First-principles data

a (100)-oriented PtLi$_2$F$_6$ surface in No. 136 (4.6 Å film) was studied in HISS, where its theoretical E$_{gap}$ equals 3.2 eV.
Within rMS-RPBEl, GdO2 in C2/m is found to have a maximum local spin moment of 6.808 Bohr magnetons.
A neutral Al-on-Zr antisite (Al$_{\mathrm{Zr}}$) in Al$_2$Zr$_2$Si$_2$C$_5$ in No. 166 (33-atom cell, from the pure elements) was studied in PET-OMat-S (machine-learned potential), where its E$_f$ equals 2.7 eV.
AgAu$_5$Ba$_8$ in No. 82 was studied in r2SCAN+SOC, where its mean density of states in a window of roughly ±0.4 eV centred on E$_F$ equals 0.764 states/eV per atom.
Within HSE06, a neutral Se vacancy (next to 3 Mo) in W3MoSe4Te4 in P-6m2 (48-atom cell) (remark: doubtful: the run may have ended in a false, metastable or unconverged electronic or spin state) is found to have a theoretical HOMO-LUMO energy gap ΔE$_{HL}$ of 0.000 eV, a net magnetic moment of the simulation cell (spin only) of 0.500 Bohr magnetons and a maximum local spin moment of 0.189 Bohr magnetons.
Within PBEsol, a (010)-oriented Rh$_6$ZrSc$_5$ surface in No. 65 (13.5 Å film) is found to have a work function φ of 4.0 eV.
Within LDA, a (110)-oriented In$_4$AgMg$_5$ surface in No. 123 (4.6 Å film) is found to have a mean density of states in a window of roughly ±0.2 eV centred on E$_F$ of 0.491 states/eV per atom.
A Se dopant on an I site (Se$_{\mathrm{I}}$) (5-fold site) in LaCs$_3$I$_6$ in No. 84 (1 in 24) was studied in r2SCAN, where its net magnetic moment of the simulation cell (spin only) equals 1 Bohr magnetons and its maximum local spin moment equals 0.671 Bohr magnetons.